Simulation summary

## reaction RhCp(CO)2* → Rh(CO)2* + (Cp)* on Rh(211) precovered with 7.9 NH per nm², lateral cell area: 1.78 nm²
harmonic transition-state theory on RPBE//rev-vdW-DF2 results
remark: may be too fast, as any rise to the separated fragments isn't counted
log10 of the reactive sticking coefficient at 300 °C, neglecting site blocking by the layer: -9.5

## fragmentation of BH₂N(C(CH₃)(NCH(CH₃)₂))(CH(CH₃)₂) adsorbed on Cu(111) into the surface species BH₂ and N,N'-diisopropylacetamidinate, iPr-amd: N,N'-diisopropylacetamidinate
harmonic transition-state theory on r²SCAN+rVV10//rev-vdW-DF2 results
remark: the same calculation in rev-vdW-DF2 missed its lab check on barriers
log10 of the reaction probability per gas-surface collision at 300 °C: -2.0

## the reaction Ru(dmbd)(CO)3* → Ru(dmbd)(CO)2* + CO* on Ru(0001) precovered with 3.8 CO per nm², 1.59 nm² cell, dmbd: 2,3-dimethylbutadiene
harmonic transition-state theory on rev-vdW-DF2 results
remark: this method missed its lab check on clean surfaces' barriers; may be too fast, as any rise to the separated fragments isn't counted
log10 of the reactive sticking coefficient at 300 °C, neglecting site blocking by the layer: 0.0

## the reaction Mo(PhEt)2* → Mo(PhEt)* + PhEt* on Mo(321) precovered with 7.8 H per nm², 1.67 nm² cell, PhEt: ethylbenzene
harmonic transition-state theory on r²SCAN+rVV10//rev-vdW-DF2 results
remark: the same calculation in rev-vdW-DF2 missed its lab check on clean surfaces' barriers; any barrier to entering the layer is left out; DFT didn't follow the whole path; may be too fast, as any rise to the separated fragments isn't counted
log10 of the reactive sticking coefficient at 300 °C, neglecting site blocking by the layer: 0.0